Simulation summary

Q: What does G0W0@ωB97X-D3(BJ)//ωB97X-D3(BJ) give for gaseous Ga(EtCp)Me2 (name: (ethylcyclopentadienyl)dimethylgallium) (remark: not checked against measurements)?
A: The ionization energy of occupied level 2, counted from the highest, degenerate levels grouped is 8.3 eV, the ionization energy of occupied level 3, counted from the highest, degenerate levels grouped is 9.9 eV, the ionization energy of occupied level 4, counted from the highest, degenerate levels grouped is 11.3 eV, the ionization energy of occupied level 5, counted from the highest, degenerate levels grouped is 12.0 eV, the ionization energy of occupied level 6, counted from the highest, degenerate levels grouped is 13.0 eV and the ionization energy of occupied level 7, counted from the highest, degenerate levels grouped is 13.6 eV.

Task: estimate the HISS result for the arsenic vacancy near the interface between Al2O3 and Ga-terminated GaAs(001) (1.7 Å into the GaAs from interface 1, the upper cation-terminated (001) face of GaAs against Al2O3, at a site bonded to 4 Ga, Fermi level at the VBM of GaAs, against grey As) (remark: one site in one model; the defect moves or rebonds away from this site; not checked against measurements).
Answer: defect formation energy in charge state -2 6.37 eV and defect formation energy in charge state -3 7.04 eV

Q: What does r2SCAN give for an O atom (bonded to 1 Ga and 2 Zn; 3.70 Å from the defect) at interstitial H (charge +1; as a hydroxyl; nearest metals Zn at 2.2 Å, Zn at 2.4 Å, Ga at 2.4 Å, In at 2.7 Å and Zn at 2.8 Å) in amorphous phase of In-Ga-Zn-O with 1:3:6 cation stoichiometry (remark: not checked against measurements; a learned potential made the glass; without the cell's charged background, about 0.2 eV higher per unit of positive charge; with the core hole its sign may differ)?
A: The initial-state O 1s core-level shift (CLS) from the mean O binding energy in the defect-free film is -0.04 eV and the defect-induced initial-state shift in the O 1s binding energy of the same atom is 0.14 eV.

Task: estimate the r2SCAN+rVV10//rev-vdW-DF2 result for the elementary step MoOCl* → MoO* + Cl* on the Si termination of Mo3Si(110) at 11.8 nm⁻² O precoverage (slab cell with a surface area of 1.35 nm²) (remark: the same calculation in rev-vdW-DF2 missed its lab check on clean surfaces' barriers; the layer has a lower arrangement that the search missed; the barrier may be too high, as the path starts above the reactants' lowest state; the surface itself rearranges; the layer rearranges into a higher form than its reference, and a lower one may exist).
Answer: transition-state destabilization relative to the clean surface, both energies referenced to the gas (positive = less stable) 0.89 eV